Simulation summary

formula & symmetry & theory & n(Cu 3d) per atom summed over filled states & Cu 3d-band center vs. E$_F$ (occupied states) [eV] & n(Al 3p) per atom summed over filled states & Al 3p-band center vs. E$_F$ (occupied states) [eV] & n(Si 3p) per atom summed over filled states & Si 3p-band center vs. E$_F$ (occupied states) [eV] \\
\hline
monoclinic Mg$_8$Cu$_2$Al$_4$Si$_7$ & Pm & DFT-r2SCAN & 9.7 & -4.44 & 2.1 & -4.93 & 3.8 & -3.10 \\